## β-brass (CuZn), (110) facet, 18.8 Å thick layer
PET-OMAD-S (machine-learned potential) results
surface energy σ: 1.34 J/m2

## tetragonal LiFeP [P4/nmm]
PBEsol results
a-axis lattice constant: 3.660 Å
experiment: a = 3.692, c = 6.031 Å (anti-PbFCl structure)

## trigonal Hf$_{2}$TiCN$_{2}$ [P$\bar{3}$m1], (10$\bar{1}$0) facet, 11.0 Å thick layer
PET-OMat-S (machine-learned potential) results
surface energy σ: 2.59 J/m2

## CsRbGeF6 [F-43m]
PBE results
heat of formation: -2.76 eV/atom

## PaC2 [I4/mmm], (001) surface, 9.1 Å film
r2SCAN+SOC results
remark: doubtful: it includes the strain energy of another functional's geometry
surface energy σ: 1.65 J/m2

## monoclinic ZrSnS$_{2}$Se$_{2}$ [Pm]
optB86b-vdW results
remark: doubtful: it includes the strain energy of another functional's geometry
heat of formation: -0.93 eV/atom

## tetragonal Li$_{2}$Sn$_{5}$ [P4/mbm]
RPBE results
remark: doubtful
D(E) averaged from about 0.4 eV below to about 0.4 eV above E$_{F}$: 0.344 states/eV per atom

## orthorhombic CaMg$_{3}$H$_{8}$ [Immm], Ga incorporated on the Mg sublattice (site 1 of 2), sublattice concentration 1/6
PBE results
calculated HOMO-LUMO energy gap ΔE$_{HL}$: 0.000 eV

## trigonal MoSi$_{3}$C$_{4}$ [P3m1]
MACE-MPA-0 (machine-learned potential) results
lowest ω$_{opt}$(Γ) (< 0 if imaginary): 113.4 cm^-1

## B-phase vanadium dioxide, (001) facet, 18.5 Å thick layer
PBE results
WF: 4.72 eV
experiment: VO2 (P21/c): work function = 4.81 eV

## γ-cuprous iodide [F$\bar{4}$3m]
r2SCAN results
a-axis lattice constant: 6.018 Å
experiment: a = 6.043 Å (sphalerite, 298 K)

## Janus SnSSe, two-dimensional structure, 1 ML
LDA results
remark: doubtful
electron affinity (EA): 5.25 eV

## Sn2SiGeO8 [P1]
SevenNet-0 (machine-learned potential) results
bulk modulus B$_{0}$: 18 GPa

## theta-Al2O3 [C2/m], (001) surface, 10.9 Å film
HSE06 results
ionization potential (IP): 7.77 eV

## beta-cobalt aluminide, (110) facet, 10.1 Å thick layer
PBEsol results
D(E) averaged from about 0.2 eV below to about 0.2 eV above E$_{F}$: 0.595 states/eV per atom

## t-tellurium, (0001) facet, 8.0 Å thick layer
HSE06 results
WF: 5.16 eV
experiment: Te (hexagonal, P3121): work function = 4.95 eV

## monoclinic CdZnSSe [Cm], biaxially strained by +1.5% in the ordered crystal's own (11$\bar{2}$0) plane
LDA results
a-axis lattice constant: 7.008 Å
b-axis length: 3.927 Å
cell parameter along the c axis: 13.46 Å

## ZrO2 [Pca21], (100) surface, 7.9 Å film
HSE06@PBE results
calculated VBM–CBM gap: 5.49 eV
experiment: ZrO2 (phase not stated): band gap = 5.8 eV (gate oxide)

## rhombohedral In$_{4}$NPAs$_{2}$ [R3m], neutral vacancy on the As sublattice (site 1 of 2), simulation box of 32 atoms
PBEsol results
D(E) averaged from about 0.4 eV below to about 0.4 eV above E$_{F}$: 0.155 states/eV per atom

## CoNiAl2 [P21]
EAM (force field) results
bulk modulus B$_{0}$: 176 GPa

## NaBiSSe [R3m]
LAK results
calculated VBM–CBM gap: 1.97 eV

## PtPdTe2Se2 [Pm], neutral Te vacancy (next to 1 Pd and 2 Pt), 24-atom cell
PBEsol results
D(E) averaged from about 0.4 eV below to about 0.4 eV above E$_{F}$: 0.425 states/eV per atom

## cubic RuFe [Pm$\bar{3}$m], (110) facet, 10.5 Å thick layer
PBE results
D(E) averaged from about 0.2 eV below to about 0.2 eV above E$_{F}$: 1.441 states/eV per atom
spin polarization near the Fermi level: 0.70 %
largest atomic spin magnetic moment: 2.827 μ_B

## hexagonal WMoSe$_{2}$S$_{2}$ [P$\bar{6}$m2], Cr incorporated on the W sublattice, sublattice concentration 1/4
rev-vdW-DF2 results
remark: doubtful
a-axis lattice constant: 3.220 Å
cell parameter along the c axis: 12.68 Å
mean distance between the dopant and its 6 nearest neighbours: 2.355 Å
volume change per atom: -1.169 %